Computed values

r2SCAN ΔSCF on r2SCAN+rVV10 geometries predicts that a surface Ir atom (bonded to 9 Ir, and to Cl of the adsorbate; level with the adsorbate-free surface's top heavy atom; one of 4 alike) beside the adsorbed product of the step BCl3 → BCl2* + Cl* on clean Ir(111) (coverage 0.98 per nm²) (remark: its lab check passed, but had no case like this; the product may have lower forms) has a core-level Ir 4f7/2 binding energy (from the Fermi level, calibrated to one measured line) of 60.48 eV, a core-level Ir 4f7/2 binding-energy shift (relative to the substrate's own line) of -0.33 eV, an initial-state part of the Ir 4f7/2 shift (relative to the substrate's own line) of -0.33 eV and a final-state (screening) part of the Ir 4f7/2 shift (relative to the substrate's own line) of 0.00 eV.